DFT (r2SCAN) gives As₂BaCaZn (Cmc2₁, orthorhombic) a theoretical smallest direct gap of 0.992 eV. DFT-PBEsol gives As₂GaK₂Li (Cmce, orthorhombic) a theoretical smallest direct gap of 0.890 eV. evGW0@r2SCAN predicts that the Ca₂H₆Ru(111) surface (Fm-3m, cubic) (film thickness 8.2 Å) (remark: doubtful) has a theoretical smallest direct gap of 4.537 eV. HSE06+D3(BJ) gives a sheet of WMoS3Se (C2/m) (1 layer) a theoretical smallest direct gap of 2.102 eV and a hole mass (harmonic mean over directions) of 0.440 m_e.